DFT results

## bare Ru(0001) slab, MoF6 adsorbed, 1.01 nm² supercell
r2SCAN+rVV10 results
shortest distance from the molecule's Mo to the surface's Ru: 2.47 Å
shortest distance from the molecule's F to the surface's Ru: 2.12 Å
elongation of the molecule's most stretched Mo-F bond on adsorption: 15 %
net Bader charge of the adsorbed molecule: -1.46 e